Simulation summary

[r2SCAN] HfTi2S6 (R-3, #148): electronic permittivity = 11.17, lowest optical vibration at Γ = 60 cm⁻¹, highest vibration at Γ, with the longitudinal shift = 372 cm⁻¹, mean frequency of the polar vibrations = 119 cm⁻¹
[r2SCAN] TlCa2SbTe4 (Cmmm, #65): electronic permittivity = 17.09
[r2SCAN] ordered Zr0.5Ti0.5O2 (Pc, #7): electronic permittivity = 5.56, lowest optical vibration at Γ = 139 cm⁻¹, highest vibration at Γ, with the longitudinal shift = 833 cm⁻¹, mean frequency of the polar vibrations = 266 cm⁻¹
[r2SCAN] LiAuS (Cmme): electronic permittivity = 5.95, lowest optical vibration at Γ = 34 cm⁻¹, highest vibration at Γ, with the longitudinal shift = 420 cm⁻¹
[r2SCAN] scheelite-type ZrSiO4: electronic permittivity = 4.22, lowest optical vibration = 200 cm⁻¹, highest vibration at Γ, with the longitudinal shift = 1022 cm⁻¹, width of negative permittivity between 770 and 1250 cm⁻¹ = 57 cm⁻¹ [lab value: ZrSiO4 (phase not stated): electronic permittivity = 3.8 (from refractive index squared)]
[HSE06] Li3ClF6 (Cm, #8): electronic permittivity = 2.14, lowest optical vibration at Γ = 47 cm⁻¹, highest vibration at Γ, with the longitudinal shift = 768 cm⁻¹
[HSE06] K2HfF6 (Fm-3m, #225): electronic permittivity = 1.86, lowest optical vibration at Γ = -89 cm⁻¹, highest vibration at Γ, with the longitudinal shift = 602 cm⁻¹
[r2SCAN] ZnMoO4 (Fd-3m): electronic permittivity = 3.84, lowest optical vibration = 87 cm⁻¹, highest vibration at Γ, with the longitudinal shift = 984 cm⁻¹, width of negative permittivity between 770 and 1250 cm⁻¹ = 116 cm⁻¹